r²SCAN+rVV10 run on hexagonal CsCdAs (space group P6₃/mmc) finished: atomic volume = 34.3 Å^3/atom
HSE06 run on trigonal Si₆As₈Se₃ (space group P31m), carriers: electrons finished: smallest principal electron effective mass (HSE06) = 0.27 m₀, effective mass m* of electrons along the axis of largest mass from the HSE06 hybrid functional = 0.96 m₀, assured electron density-of-states effective mass (HSE06) = 1.80 m₀, electron complexity factor (HSE06) = 11.6, assured Fermi surface complexity factor for electrons from HSE06 = 11.6, smallest HSE06-calculated vertical energy difference between the electron band and the next band near the CB edge = 0.02 eV
r²SCAN+rVV10 run on tetragonal PbAl₂Te₄ (310) (space group I422) finished: surface formation energy = 0.31 J/m^2
r²SCAN run on rock salt scandium arsenide (space group Fm3̄m) finished: ΔHf = -1.59 eV per atom; vs experiment: formation enthalpy = -268 kJ/mol (298 K)